First-principles data

According to HSE06 hybrid DFT, the (11-20) surface of Pt6ScMg8 (#148) (7.7 Å thick) (remark: doubtful: it includes the strain energy of another functional's geometry) has a surface energy of 1.32 J/m2.

According to PET-OMat-S (machine-learned potential), the (010) surface of CrW3B4 (#44) (7.7 Å thick) has a surface energy of 3.44 J/m2.

At the r2SCAN meta-GGA level, the (010) surface of Fe2Co2Al7 (C2/m) (11.1 Å film) shows a surface energy of 2.07 J/m2.

According to PET-OMAD-S (machine-learned potential), the (100) surface of In2PdRhLa (#129) (6.8 Å thick) has a surface energy of 0.99 J/m2.

At the DFT-LDA level, the (100) surface of CsRbH2Cl4 (I422) (3.6 Å film) (remark: doubtful: it includes the strain energy of another functional's geometry) shows a surface energy of 0.16 J/m2.

According to r2SCAN meta-GGA, the (001) surface of MoNb10 (#12) (12.3 Å thick) has a surface energy of 2.52 J/m2.

At the PET-OMat-S (machine-learned potential) level, the (010) surface of double perovskite NiMnSc2O6 (5.3 Å thick) (remark: not the ground state) shows a surface energy of 1.42 J/m2.

According to SG4, the (100) surface of AlPt8 (#139) (8.3 Å thick) (remark: doubtful: it includes the strain energy of another functional's geometry) has a surface energy of 2.53 J/m2.

According to BEEF-vdW, the (100) surface of AlRh5 (#65) (11.3 Å thick) (remark: doubtful: it includes the strain energy of another functional's geometry) has a surface energy of 2.20 J/m2.

At the vdW-DF2 level, the (100) surface of ordered ZnSe0.2Te0.8 (#119) (6.4 Å thick) (remark: doubtful: it includes the strain energy of another functional's geometry) shows a surface energy of 0.30 J/m2.

According to rev-vdW-DF2, the (010) surface of Lu2ZrO5 (Cmcm) (10.9 Å film) (remark: doubtful: it includes the strain energy of another functional's geometry) has a surface energy of 1.34 J/m2.

According to DFT (PBEsol), the (001) surface of Bi2In3La (#15) (13.8 Å thick) has a surface energy of 0.41 J/m2.

At the DFT (PBEsol) level, the (11-20) surface of SnIn6Ba2 (#164) (13.5 Å thick) shows a surface energy of 0.57 J/m2.

According to r2SCAN+SOC, the (110) surface of MoNb2Zr (#123) (6.8 Å thick) has a surface energy of 2.14 J/m2.

According to r2SCAN meta-GGA, the (100) surface of SrCo2GeP (I4mm) (3.8 Å film) has a surface energy of 1.41 J/m2.

At the PET-OMat-S (machine-learned potential) level, the (11-20) surface of Al2CuNi3Hf2 (#156) (10.2 Å thick) shows a surface energy of 1.96 J/m2.